A dilute Ni solute in fluorite-type CoSi2 (Fm-3m) was studied in DFT-r2SCAN (remark: it replaces Co; with a chemical potential of -1.2 eV for the replaced atom), where its enthalpy of dissolution of the solute from its elemental form equals -1.48 eV.
Within DFT-r2SCAN, Bi in dilute solid solution in YNi$_{2}$Ge$_{2}$ (I4/mmm) (remark: it replaces Ge; with a chemical potential of -0.95 eV for the replaced atom) is found to have an enthalpy of dissolution of the solute from its elemental form of 0.44 eV.
Within DFT-r2SCAN, Au in dilute solid solution in B2 FeCo (Pm-3m) (remark: it replaces Fe; with a chemical potential of -0.43 eV for the replaced atom) is found to have an enthalpy of dissolution of the solute from its elemental form of 0.97 eV.
Within DFT-r2SCAN, Cu in dilute solid solution in Ni$_{4}$B$_{3}$ (C2/c) (remark: it replaces Ni; with a chemical potential of -0.48 eV for the replaced atom) is found to have an enthalpy of dissolution of the solute from its elemental form of 0.35 eV.
Within DFT-r2SCAN, Zr in dilute solid solution in hexagonal Mn$_{3}$Ge (P6$_{3}$/mmc) (remark: it replaces Mn; with a chemical potential of -0.05 eV for the replaced atom) is found to have an enthalpy of dissolution of the solute from its elemental form of -0.05 eV.
A dilute Bi solute in B2 NiAl (Pm-3m) was studied in DFT-r2SCAN (remark: it replaces Al; with a chemical potential of -1.14 eV for the replaced atom), where its enthalpy of dissolution of the solute from its elemental form equals 2.62 eV.
Within DFT-r2SCAN, Mg in dilute solid solution in TiNiSi-type MnCoSi (remark: it replaces Mn; with a chemical potential of -0.43 eV for the replaced atom) is found to have an enthalpy of dissolution of the solute from its elemental form of 0.48 eV.
Within DFT-r2SCAN, Bi in dilute solid solution in dinickel phosphide (Ni$_{2}$P) (P-62m) (remark: it replaces P; with a chemical potential of -0.6 eV for the replaced atom) is found to have an enthalpy of dissolution of the solute from its elemental form of 2.25 eV.
Within DFT-r2SCAN, a dilute Zr solute on Ta's site in rock-salt TaC (Fm-3m) (remark: with a chemical potential of -1.38 eV for the replaced atom) is found to have an enthalpy of dissolution of the solute from its elemental form of -2.16 eV.
Ga in dilute solid solution in ThRu$_{2}$Si$_{2}$ (I4/mmm) was studied in DFT-r2SCAN (remark: it replaces Si; with a chemical potential of -1.94 eV for the replaced atom), where its enthalpy of dissolution of the solute from its elemental form equals -0.89 eV.
Within DFT-r2SCAN, a dilute Ir solute in ZrPtGe (Pnma) (remark: it replaces Pt; with a chemical potential of -1.44 eV for the replaced atom) is found to have an enthalpy of dissolution of the solute from its elemental form of -1.10 eV.
Within DFT-r2SCAN, a dilute O solute on B's site in Ru2B3 (P63/mmc) (remark: with a chemical potential of -0.36 eV for the replaced atom) is found to have an enthalpy of dissolution of the solute from its elemental form of 1.41 eV.
A dilute Si solute in Y8CoIn3 (P63mc) was studied in DFT-r2SCAN (remark: it replaces Co; with a chemical potential of -0.69 eV for the replaced atom), where its enthalpy of dissolution of the solute from its elemental form equals -1.51 eV.
A dilute Mg solute in SrNi2P2 (I4/mmm) was studied in DFT-r2SCAN (remark: it replaces Ni; with a chemical potential of -0.71 eV for the replaced atom), where its enthalpy of dissolution of the solute from its elemental form equals -0.20 eV.
Within DFT-r2SCAN, a dilute Ni solute in hexagonal Mn3Sn (P63/mmc) (remark: it replaces Mn; with a chemical potential of 0.0 eV for the replaced atom) is found to have an enthalpy of dissolution of the solute from its elemental form of -0.28 eV.
Within DFT-r2SCAN, S in dilute solid solution in B2 ruthenium monosilicide (remark: it replaces Si; with a chemical potential of -1.3 eV for the replaced atom) is found to have an enthalpy of dissolution of the solute from its elemental form of 1.33 eV.
Dilute $\mathrm{O_{N}}$ in TiNbN$_{2}$ (P4/mmm) was studied in DFT-r2SCAN (remark: with a chemical potential of -2.2 eV for the replaced atom), where its enthalpy of dissolution of the solute from its elemental form equals -3.82 eV.
Within DFT-r2SCAN, Ge in dilute solid solution in D022 titanium trialuminide (I4/mmm) (remark: it replaces Al; with a chemical potential of -0.31 eV for the replaced atom) is found to have an enthalpy of dissolution of the solute from its elemental form of -0.35 eV.
Within DFT-r2SCAN, a dilute C solute on Si's site in NbSiAs (P4/nmm) (remark: with a chemical potential of -0.35 eV for the replaced atom) is found to have an enthalpy of dissolution of the solute from its elemental form of 2.80 eV.
Within DFT-r2SCAN, a dilute Mn solute in Ca2Pd5Cu2In (P4/mbm) (remark: it replaces In; with a chemical potential of -0.93 eV for the replaced atom) is found to have an enthalpy of dissolution of the solute from its elemental form of 0.00 eV.
Cu in dilute solid solution in Zr$_{3}$Se (Pnma) was studied in DFT-r2SCAN (remark: it replaces Se; with a chemical potential of -3.17 eV for the replaced atom), where its enthalpy of dissolution of the solute from its elemental form equals -0.21 eV.
Mg in dilute solid solution in Ni$_{3}$PdSi$_{4}$ (P2$_{1}$/m) was studied in DFT-r2SCAN (remark: it replaces Si; with a chemical potential of -0.1 eV for the replaced atom), where its enthalpy of dissolution of the solute from its elemental form equals -0.02 eV.
Within DFT-r2SCAN, Sr in dilute solid solution in C49 titanium disilicide (Cmcm) (remark: it replaces Ti; with a chemical potential of -1.64 eV for the replaced atom) is found to have an enthalpy of dissolution of the solute from its elemental form of 2.75 eV.
Co in dilute solid solution in G-phase MnAl$_{12}$ was studied in DFT-r2SCAN (remark: it replaces Mn; with a chemical potential of -0.93 eV for the replaced atom), where its enthalpy of dissolution of the solute from its elemental form equals -0.85 eV.
Within DFT-r2SCAN, a dilute Ta solute in TiW7 (P4/mmm) (remark: it replaces Ti; with a chemical potential of -0.36 eV for the replaced atom) is found to have an enthalpy of dissolution of the solute from its elemental form of -0.35 eV.
Within DFT-r2SCAN, a dilute Ti solute in Hf3Ge2 (P4/mbm) (remark: it replaces Hf; with a chemical potential of -0.72 eV for the replaced atom) is found to have an enthalpy of dissolution of the solute from its elemental form of -0.57 eV.
Cu in dilute solid solution in β-dimolybdenum nitride was studied in DFT-r2SCAN (remark: it replaces Mo; with a chemical potential of 0.0 eV for the replaced atom), where its enthalpy of dissolution of the solute from its elemental form equals 0.85 eV.
Within DFT-r2SCAN, Au in dilute solid solution in Ni$_{4}$Ge$_{3}$Si (P2$_{1}$/m) (remark: it replaces Ni; with a chemical potential of -0.53 eV for the replaced atom) is found to have an enthalpy of dissolution of the solute from its elemental form of 0.88 eV.
Within DFT-r2SCAN, a dilute Al solute in Y2Ir2O7 (Fd-3m) (remark: it replaces Ir; with a chemical potential of -0.79 eV for the replaced atom) is found to have an enthalpy of dissolution of the solute from its elemental form of -6.36 eV.
Ir in dilute solid solution in MoB-type tungsten monoboride was studied in DFT-r2SCAN (remark: it replaces W; with a chemical potential of -0.41 eV for the replaced atom), where its enthalpy of dissolution of the solute from its elemental form equals 1.18 eV.
Ni in dilute solid solution in 1T-hafnium ditelluride was studied in r2SCAN+rVV10 (remark: it replaces Hf; with a chemical potential of -2.89 eV for the replaced atom), where its enthalpy of dissolution of the solute from its elemental form equals 0.52 eV.
Within DFT-r2SCAN, Zn in dilute solid solution in CaAuIn$_{2}$ (Cmcm) (remark: it replaces In; with a chemical potential of -0.26 eV for the replaced atom) is found to have an enthalpy of dissolution of the solute from its elemental form of 0.07 eV.